Computed values

crystal & space group & system & theory & remark & result \\
\hline
MgRh₄Zn₂Ge & No. 123 & - & HSE12s & - & calculated electronic band gap 0.00 eV \\
NiCu₂Al₄ & No. 139 & neutral copper vacancy (VCu), 28 atoms per supercell, pure elements as reference & DFT-PBEsol & - & defect formation energy 0.46 eV \\
MoCrAs3P & Cm & - & DFT-HSE06 & - & D(E) averaged from about 0.4 eV below to about 0.4 eV above EF 0.148 states/eV per atom; mixing energy relative to MoCrAs₄ and MoCrP₄ in the Cm structure -6.642 meV atom⁻¹ \\
Sb₆SeTe₈ & - & 2D slab & DFT (LDA) & - & calculated maximum bandgap in the neighbourhood of the Fermi energy 0.545 eV; calculated energy gap between occupied and unoccupied states 0.545 eV \\
ZnSb2 & P21/c & (100) surface, 9.8 Å film & DFT-HSE06 & - & calculated smallest direct gap 1.264 eV \\
Cs₂SnCl₆ & No. 164 & - & DFT-HSE06 & - & a 7.382 Å; length of lattice vector c 6.376 Å \\
ZrCu6Ga6 & Immm & Mn substituting for Cu (site 1 of 2), 16.7% Mn & DFT-r2SCAN & - & D(E) averaged from about 0.4 eV below to about 0.4 eV above EF 0.329 states/eV per atom; spin polarization near EF -18.62 %; M_tot per cell 3.677 Bohr magnetons; largest local magnetic moment (spin contribution) 3.548 Bohr magnetons \\
LaAsO₄ & No. 88 & tin dopant on an arsenic site (SnAs), on 1 of 4 sublattice sites & DFT-r2SCAN & - & M_tot per cell 1 Bohr magnetons; largest local magnetic moment (spin contribution) 0.146 Bohr magnetons \\
Ti3W5 & C2/m & neutral W-on-Ti antisite (next to 8 Ti and 6 W), 24-atom cell & DFT-HSE06 & - & D(E) averaged from about 0.4 eV below to about 0.4 eV above EF 0.686 states/eV per atom \\
Ni₃Al₂ZnGa & No. 12 & - & MACE-MPA-0 (machine-learned potential) & - & formation enthalpy -0.41 eV atom⁻¹ \\
CdSnSCl₂ & No. 63 & 2D slab, layer count 1 & DFT (LDA) & - & energy of cleavage 0.43 J m⁻² \\
HfAu8 & I4/mmm & - & DFT-r2SCAN & - & cell volume per atom 17.9 Å3/atom \\
Ga4BNP4 & Cm & (010) surface, 5.4 Å film & WC & doubtful: it includes the strain energy of another functional's geometry & specific surface energy 0.88 J m⁻² \\
NpSi (001) & No. 63 & 10.2 Å thick film & DFT-HSE06 & - & WF 4.04 eV \\
In3P2As & Pmn21 & - & MACE-MPA-0 (machine-learned potential) & - & formation enthalpy -0.24 eV atom⁻¹ \\
Pt₄Ag₅ & No. 139 & - & EAM (force field) & - & C44 69.65 GPa; Voigt-Reuss-Hill Poisson ratio ν_VRH 0.364; longitudinal acoustic velocity (polycrystalline average) 3.699 km/s; S-wave velocity of the polycrystalline material 1.711 km/s; θD from the mean sound velocity 229.7 K \\